Computed values

gas-phase reaction RuCl4 + HI → RuCl3I + HCl | ωB97M-V on a saddle from the learned potential OrbMol-v2 (remark: not checked against measurements; DFT didn't confirm this saddle; a ground state's spin is unsure) | electronic energy of the singlet transition state relative to the separated reactants 51.9 kJ mol⁻¹
gas-phase ligand exchange between TiF4 and TiCl4 to form TiClF3 and TiCl3F | PBE0-D3(BJ) on a saddle from the learned potential OrbMol-v2 (remark: not checked against measurements; DFT didn't confirm this saddle) | electronic energy of the transition state for step 2 of 2 on the singlet pathway relative to the separated reactants -8.8 kJ mol⁻¹
the gas-phase protolysis TiCpCl3 + N2H4 → Ti(NH2NH)CpCl2 + HCl | ωB97M-V on a saddle from the learned potential OrbMol-v2 (remark: not checked against measurements; DFT didn't confirm this saddle) | electronic energy of the transition state for step 2 of 2 on the singlet pathway relative to the separated reactants -7.4 kJ mol⁻¹
the gas-phase ligand exchange Ti(CH3)Cl3 + Al(C2H5)3 → Ti(C2H5)(CH3)Cl2 + Al(C2H5)2Cl | r²SCAN-D4 on a saddle from the learned potential OrbMol-v2 (remark: not checked against measurements; DFT didn't confirm this saddle) | electronic energy of the transition state for step 2 of 2 on the singlet pathway relative to the separated reactants -16.2 kJ mol⁻¹
gas-phase ligand exchange Mo(CH2CHCH2)Cp(CO)2 + Al(CH3)3 → Mo(CH3)Cp(CO)2 + Al(CH2CHCH2)(CH3)2 | PBE0-D3(BJ) on a saddle from the learned potential OrbMol-v2 (remark: not checked against measurements; DFT didn't confirm this saddle) | electronic energy of the transition state for step 1 of 2 on the singlet pathway relative to the separated reactants 124.0 kJ mol⁻¹
the gas-phase reaction Ti(N(CH3)2)4 + SiH3NHSiH3 → Ti(N(SiH3)2)(N(CH3)2)3 + HN(CH3)2, second reactant: a molecular model of an imide bridge; surface modeled: silicon nitride | r²SCAN-D4 on a saddle from the learned potential OrbMol-v2 (remark: not checked against measurements; DFT didn't confirm this saddle) | electronic energy of the transition state for step 1 of 2 on the singlet pathway relative to the separated reactants 9.4 kJ mol⁻¹
gas-phase reaction Ti(N(CH3)2)4 + cyclo[NHSiH2NHSiH2] → Ti(NHSiH2NHSiH2N(CH3)2)(N(CH3)2)3, second reactant: a molecular model of a silazane ring of two Si; surface modeled: silicon nitride | PBE0-D3(BJ) on a saddle from the learned potential OrbMol-v2 (remark: not checked against measurements; DFT didn't confirm this saddle; a structure keeps a stray imaginary mode) | electronic energy of the singlet transition state relative to the separated reactants -27.3 kJ mol⁻¹
gas-phase formation of Re(SiH3)F5 and SiH3F from ReF6 and Si2H6 by silylation | PBE0-D3(BJ) on a saddle from the learned potential OrbMol-v2 (remark: not checked against measurements; DFT didn't confirm this saddle; strong spin-orbit coupling is left out) | relative electronic energy of the doublet TS (separated reactants = 0) 114.7 kJ mol⁻¹
the gas-phase ligand exchange Pt(CH3)2(cod) + Al(N(CH3)2)3 → Pt(N(CH3)2)(CH3)(cod) + Al(N(CH3)2)2(CH3), cod: 1,5-cyclooctadiene | r²SCAN-D4 on a saddle from the learned potential OrbMol-v2 (remark: not checked against measurements; DFT didn't confirm this saddle) | electronic energy of the singlet transition state relative to the separated reactants 2.5 kJ mol⁻¹
oxidative addition Ni(CO)3(g) + N2H4(g) → Ni(NH2)2(CO)3(g) | r²SCAN-D4 on a saddle from the learned potential OrbMol-v2 (remark: not checked against measurements; DFT didn't confirm this saddle) | transition-state electronic energy relative to the separated reactants, triplet path 239.9 kJ mol⁻¹